Computed values

Pd8Ge2Si in C2/m, (010) face | DFT-r2SCAN | surface energy 1.47 J/m2
YRh2Si in Fm-3m, (110) face | DFT-r2SCAN | surface energy 0.78 J/m2
Sr3GaP3 in Cmce, (001) surface | r2SCAN+rVV10 | surface energy 0.59 J/m2
Zn2PtO4 in Imma, (211) face | r2SCAN+rVV10 | surface energy 1.64 J/m2
YScS2 in R-3m, (10-14) face | DFT-r2SCAN | surface energy 0.62 J/m2
Pr2Dy3Si4 in P21/c, (100) face | DFT-r2SCAN | surface energy 1.13 J/m2
Sr2CaSn2N2 in P21/m, (001) face | DFT-r2SCAN (remark: perhaps lowered by a distortion) | surface energy 0.64 J/m2
Nb4NiGe in P4/mcc, (210) face, spin-restricted | DFT-r2SCAN | surface energy 2.67 J/m2
Ag2MgSiS4 in Pc, (032) surface | r2SCAN+rVV10 (remark: perhaps lowered by a distortion) | surface energy 0.54 J/m2
Tl3AlCl6 in Cmc21, (131) face | r2SCAN+rVV10 | surface energy 0.18 J/m2
Sc2N in R-3m, (10-17) face | DFT-PBEsol | surface energy 1.50 J/m2
TeSe2 in C2, (100) face | r2SCAN+rVV10 | surface energy 0.20 J/m2